1. monoclinic Ga3SiCN3 in Pm, No. 6: r2SCAN meta-GGA ΔE_f -0.58 eV/atom